Task: estimate the HSE03 result for a two-dimensional (2D) nanosheet of Se1 Te3 Ti1 Zr1 (remark: doubtful: it includes the strain energy of another functional's geometry).
Answer: energy of mixing from ZrTiSe4 and ZrTiTe4 as such sheets 11.51 meV/atom